Simulation summary

With rev-vdW-DF2, we obtain for the reaction HCHO* → HCO* + H* on Rh(111) precovered with 3.0 CH2CHCH2 per nm² (1.01 nm² cell) (remark: not checked against measurements) a ΔE_rxn (species adsorbed separately) of -0.57 eV.